DFT results

1. Co4YBaP4 in P4/mmm: r2SCAN meta-GGA (remark: doubtful: the cells may be in different spin or electronic states, so their differences needn't come from the stated change) density of states within about 0.4 eV of the Fermi level 0.721 states/eV per atom
2. (010) FeSbSe surface in P21/c, 12.1 Å thick film: WC calculated smallest direct gap 0.241 eV
3. AuPt2Hf in P4/mmm: MACE-MPA-0 (machine-learned potential) (remark: without LO-TO splitting) highest zone-center phonon frequency 149 cm⁻¹
4. Ni8Co4FeMn in Cm: MEAM (force field) shear modulus (Hill average) 83.43 GPa, Young's modulus (Hill average) 219.7 GPa, highest zone-centre vibration of the computed cell 305.2 cm⁻¹, energy of mixing from FeCo2Ni4 and MnCo2Ni4 in the R3m structure -2.587 meV/atom, Poisson's ratio (Hill average) 0.317, longitudinal speed of sound in a polycrystal 5.987 km/s
5. ReFeP in Pnma, (010) surface, 7.5 Å film: TM work function 4.88 eV
6. Sb2SeTe2 in P-1, I dopant on a Se site (I_Se) (6-fold site), 1 out of 6: r²SCAN+D3(BJ) substitution energy 0.55 eV
7. (10-10) Ni3Pd3Ge2Si surface in P-62m, 5.4 Å thick film: r²SCAN+rVV10 (remark: doubtful: it includes the strain energy of another functional's geometry) surface energy 1.87 J/m²
8. (110) Pt3Rb2S4 surface in Fmmm, 8.3 Å thick film: r2SCAN meta-GGA work function 4.35 eV
9. GaIn7Se5S3, Ge dopant on an In site (Ge_In) (site 1 of 7) in a sheet, 1 out of 14: HSE06 hybrid DFT (remark: doubtful) work function 4.45 eV
10. Mg4Pb4TeS3Se4 in P1: LAK (remark: doubtful: it includes the strain energy of another functional's geometry) formation energy -0.94 eV per atom
11. Ag2S in P212121, (001) surface, 3.5 Å film: PBEsol+D3 ionization potential 4.51 eV
12. TiBaO3 in C2221: PBE0 calculated widest gap near the Fermi level 4.431 eV, calculated gap between filled and empty levels 4.431 eV [expt.: TiBaO3 (tetragonal, P4mm): band gap 3.3 eV]